First-principles data

Q: What does HISS give for a regular As-As bond with added NH near the interface of Al2O3 on As-terminated GaAs(001) (1.0 Å into the GaAs from interface 1, the upper As-terminated (001) face of GaAs against Al2O3) (remark: one site in one model; a lower structure may be missing; the passivant doesn't stay bonded at the defect; includes a wider rearrangement of the stack; not checked against measurements)?
A: The NH binding energy (positive = bound) vs. the free radical, charge state -1 before and after is 5.11 eV, the E$_b$(NH) relative to the isolated NH radical, E$_b$ > 0 if bound, E$_F$ = E$_V$ of GaAs is 3.41 eV, the E$_{bind}$ (gas-phase NH radical reference, >0 = bound), E$_F$ at midgap of GaAs is 4.63 eV and the E$_{bind}$ (> 0 for bound) with respect to free NH•, E$_F$ at CBM(GaAs) is 6.25 eV.

Task: estimate the HSE06 on r2SCAN+rVV10 geometries result for monoclinic (P21/c) Hf0.5Zr0.5O2 with Sr on 6.25% of the cation sites and compensating vacancies on 3.12% of the O sites (clamped to the polar phase's (001) plane at +2% biaxial strain, in its own lowest orientation, one quasi-random Hf15Zr15Sr2O62 cell) (remark: not checked against measurements).
Answer: calculated energy band gap (counting any defect levels) 5.28 eV